Calculated properties

* MnInNO (space group Pmc21): PBEsol+SOC (remark: not the ground state) total magnetic moment per atom 1.2 Bohr magnetons per atom
* La2CoNi5Cu4 (space group Cmmm): PBEsol total magnetic moment per atom 0.1 Bohr magnetons per atom
* FeNiP (space group P-62m): HSE06 total magnetic moment per atom 1.0 Bohr magnetons per atom
* AuMnSb (space group P4/nmm): AM05 (remark: not the ground state) total magnetic moment per atom 1.1 Bohr magnetons per atom
* MnAl2Te4 (space group I-42m), +2.25% shear strain between [001] and [110]: r2SCAN total magnetic moment per atom 0.0 Bohr magnetons per atom
* AlRuBiLaO₆ (space group R3, #146), at a pressure of 3 GPa: BEEF-vdW total magnetic moment per atom 0.1 Bohr magnetons per atom
* FeAsO₄ (space group I4₁md, #109): vdW-DF-C09 total magnetic moment per atom 0.2 Bohr magnetons per atom
* Mn3FeAl4 (space group P4/mmm), -1.5% biaxial strain in the (110) plane: HSE03 (remark: doubtful: it relaxed to a cell whose proportions differ from the given one's by over 8%) total magnetic moment per atom 1.6 Bohr magnetons per atom
* Co₃Ta (space group I4/mmm, #139): BEEF-vdW total magnetic moment per atom 0.6 Bohr magnetons per atom
* ZnMn₃S₂Te₂ (space group Pm, #6), [001], [010] shear strain component = +3.6%: HLE16 total magnetic moment per atom 0.0 Bohr magnetons per atom
* Ti₂Ta₃CN₄ (space group P6̄m2, #187): r²SCAN-L total magnetic moment per atom 0.1 Bohr magnetons per atom
* wolframite-type MoNiO₄, ε_[100] = -2.4%, uniaxial: PBEsol (remark: not the ground state) total magnetic moment per atom 0.3 Bohr magnetons per atom
* VCsI₆ (space group C2/m, #12): TASK total magnetic moment per atom 0.1 Bohr magnetons per atom
* TbNaO₂ (space group I4₁/amd, #141), -0.5% (001) biaxial strain: PBEsol+SOC total magnetic moment per atom 1.5 Bohr magnetons per atom
* MnRb₂I₅Br (space group I4mm, #107): PBEsol+U total magnetic moment per atom 0.4 Bohr magnetons per atom
* NbRu2Fe (space group I4/mmm): PBEsol total magnetic moment per atom 1.1 Bohr magnetons per atom
* PdPtFe₂ (space group Cmmm, #65): r2SCAN total magnetic moment per atom 1.8 Bohr magnetons per atom
* MnZnP (space group P4/nmm, #129): PBEsol (remark: doubtful: it relaxed to a cell whose proportions differ from the given one's by over 8%) total magnetic moment per atom 0.2 Bohr magnetons per atom
* PdMn₃C (space group Pm3̄m, #221): PBEsol (remark: not the ground state) total magnetic moment per atom 1.6 Bohr magnetons per atom
* NiCo₄Sc₅ (space group P4/mmm, #123), ε_[100] = +0.8%, uniaxial: HSE06 (remark: doubtful: the cells may be in different spin or electronic states, so their differences needn't come from the stated change) total magnetic moment per atom 0.1 Bohr magnetons per atom
* D03 GaFe₃: rMS-RPBEl total magnetic moment per atom 1.7 Bohr magnetons per atom
* CoAl7 (space group Fm-3m), on the lattice of CoPd7: SOGGA total magnetic moment per atom 0.0 Bohr magnetons per atom
* Ga₂Ti₄VTa (space group I4/mmm, #139), +1% (001) biaxial strain: PBEsol total magnetic moment per atom 0.2 Bohr magnetons per atom
* Li₂RuSc₃ (space group P4/mmm, #123): PBEsol (remark: doubtful) total magnetic moment per atom 0.0 Bohr magnetons per atom